{"compound": "hafnium(IV) oxide (HfO₂)", "space_group": "Pca2₁, #29", "system": "substitutional fluorine impurity at the oxygen site complexed with a substitutional scandium impurity at the hafnium site, charge -1, spin 1/2, on the O site with 3 Hf at a mean 2.10 Å, about C1 symmetry, nucleus: Hf with 6 O at 2.06 to 2.34 Å and 1 F at 2.32 Å, with the most spin", "method": "HSE06", "remark": "hardly checked against measurements for such a metal; this charge is never the stable one; the electron may be partly the host's own; the orbital term is left out, and may be large; the isotropic part lacks core polarization", "smallest-magnitude principal value of the ¹⁷⁷Hf hyperfine tensor [MHz]": -1.66, "intermediate-magnitude principal value of the ¹⁷⁷Hf hyperfine tensor [MHz]": -4.02, "¹⁷⁷Hf A-tensor eigenvalue of largest magnitude [MHz]": 15.2}
{"compound": "hafnon (hafnium(IV) silicate)", "system": "substitutional aluminum impurity at the silicon site complexed with a substitutional phosphorus impurity at the silicon site, charge +1, spin 1/2, about Cs symmetry, nucleus: Hf with 8 O at 2.06 to 2.29 Å, 2.2 Å from the atom with the most spin", "method": "HSE06", "remark": "the isotropic part lacks core polarization", "smallest-magnitude principal value of the ¹⁷⁷Hf hyperfine tensor [MHz]": -13.1, "intermediate-magnitude principal value of the ¹⁷⁷Hf hyperfine tensor [MHz]": -13.4, "¹⁷⁷Hf A-tensor eigenvalue of largest magnitude [MHz]": -15.7}
{"compound": "ordered Hf₀.₅Zr₀.₅O₂", "space_group": "Pc, #7", "system": "substitutional nitrogen impurity at the oxygen site complexed with a substitutional nitrogen impurity at the oxygen site, polar orthorhombic phase, Hf and Zr in alternate (001) planes, charge +1, spin 1/2, on the O site with 1 Hf and 2 Zr at a mean 2.11 Å and the O site with 1 Hf and 2 Zr at a mean 2.11 Å, about C1 symmetry, nucleus: Hf with 6 O at 2.05 to 2.23 Å and 2 N at 2.16 to 2.90 Å, 2.16 Å from the atom with the most spin", "method": "HSE06", "remark": "the isotropic part lacks core polarization", "smallest-magnitude principal value of the ¹⁷⁷Hf hyperfine tensor [MHz]": -3.83, "intermediate-magnitude principal value of the ¹⁷⁷Hf hyperfine tensor [MHz]": -5.88, "¹⁷⁷Hf A-tensor eigenvalue of largest magnitude [MHz]": -6.15}